Computed values

compound  space group  case  method  V/N [Å³/atom]
γ-molybdenum monocarbide  P-6m2  at 12 gigapascals  RPBE  10.2
orthorhombic indium gallium antimonide (In2GaSb3)  Imm2  -  PET-OMat-S (machine-learned potential)  34.3